Computed values

Formula; Symmetry; System; Theory; Result
AsB₅N₂P₂; I-4m2; -; BEEF-vdW; formation energy per atom -0.1 eV atom⁻¹
AuNiSb₂; P-3m1; -; SevenNet-0 (machine-learned potential); "elastic tensor component C44 17.29 GPa; VRH Poisson's ratio 0.404; polycrystalline longitudinal sound velocity 3.399 km/s; speed of sound (shear waves, polycrystal) 1.367 km/s; Debye temperature (elastic) 167.0 K"
C₃HfNb₂; P-3m1; -; WC; density of states within about 0.2 eV of the Fermi energy 0.306 states/eV per atom
AsCdP₃Sn₂Zn; P1; +2% (001) biaxial strain; DFT-HSE06; "lattice constant a 5.953 angstrom; lattice parameter b 5.974 angstrom; lattice parameter c 7.060 angstrom; crystal density 4.794 g/cm^3; mean distance to the closest neighbouring atom 2.489 angstrom; minimum first-shell coordination distance d_min of Cd 2.578 angstrom"